Nb₇RuBa₈O₂₈ (P1) by r2SCAN -> shear modulus 19 GPa, Young's modulus 52 GPa
NiAs-type platinum monobismuthide by PBEsol -> shear modulus 33 GPa, Young's modulus 91 GPa
GaCdON (Pca2₁) by r2SCAN -> shear modulus 53 GPa, Young's modulus 143 GPa
Hf₃O (R3̄c) by r²SCAN+rVV10 -> shear modulus 88 GPa, Young's modulus 223 GPa
orthorhombic potassium calcium chloride by r²SCAN+rVV10 -> shear modulus 12 GPa, Young's modulus 32 GPa
Mg₅La₃ (Cmmm) by r2SCAN -> shear modulus 19 GPa, Young's modulus 48 GPa
Ru₂Ba₃O₉ (R3̄c) by r2SCAN -> shear modulus 31 GPa, Young's modulus 83 GPa
Au₃RbGe₂ (Pmmn) by r2SCAN -> shear modulus 15 GPa, Young's modulus 41 GPa
Ta2Rh5Ge (P4/mmm) by r2SCAN -> shear modulus 80 GPa, Young's modulus 217 GPa
TlHg₆ (P4/mmm) by r²SCAN+rVV10 -> shear modulus 4 GPa, Young's modulus 11 GPa
Ga2BiP (I-42d) by r2SCAN -> shear modulus 39 GPa, Young's modulus 96 GPa
CuGeAsSe (R3m) by r2SCAN -> shear modulus 32 GPa, Young's modulus 82 GPa
GaCo₁₀B₃ (Fm3̄m) by r2SCAN -> shear modulus 83 GPa, Young's modulus 222 GPa
LaNi2B2 (C2/c) by r2SCAN -> shear modulus 52 GPa, Young's modulus 141 GPa
Be₃SrO₄ (P6̄2c) by r2SCAN -> shear modulus 85 GPa, Young's modulus 214 GPa
BiCuP2S6 (R-3) by r²SCAN+rVV10 -> shear modulus 15 GPa, Young's modulus 39 GPa
NaGe₃P₃ (Pmc2₁) by r2SCAN -> shear modulus 21 GPa, Young's modulus 51 GPa
epsilon-molybdenum(VI) oxide by r²SCAN+rVV10 -> shear modulus 49 GPa, Young's modulus 116 GPa
Co₄MgP₁₂O₃₆ (P1) by r2SCAN -> shear modulus 44 GPa, Young's modulus 111 GPa
CdCu₂GeTe₃S (Cm) by r2SCAN -> shear modulus 24 GPa, Young's modulus 63 GPa
Ta3Nb2B6 (Cmmm) by r2SCAN -> shear modulus 223 GPa, Young's modulus 534 GPa
Al₅U (Cmmm) by r2SCAN -> shear modulus 42 GPa, Young's modulus 108 GPa
Ca2P2S6 (P21/c) by r2SCAN -> shear modulus 20 GPa, Young's modulus 51 GPa
Ru₂CeCP (Cmcm) by r2SCAN -> shear modulus 83 GPa, Young's modulus 218 GPa
NbZr₂Si₂ (P4/mbm) by r2SCAN -> shear modulus 111 GPa, Young's modulus 270 GPa
ZnEu₂Sr (Cmcm) by r²SCAN+rVV10 -> shear modulus 10 GPa, Young's modulus 26 GPa
PdNiSb₆ (C2/m) by r²SCAN+rVV10 -> shear modulus 35 GPa, Young's modulus 91 GPa
ReSc₆O₁₂ (R3̄) by r²SCAN+rVV10 -> shear modulus 72 GPa, Young's modulus 191 GPa
GaLaTe₂ (P2₁/m) by r2SCAN -> shear modulus 31 GPa, Young's modulus 76 GPa
BaLaPd2Sb2 (P-3m1) by PBEsol -> shear modulus 28 GPa, Young's modulus 74 GPa
Be₁₅CrSi₁₆As₃₂ (I4̄) by r2SCAN -> shear modulus 54 GPa, Young's modulus 134 GPa
Zr3O (R32) by LDA -> shear modulus 68 GPa, Young's modulus 178 GPa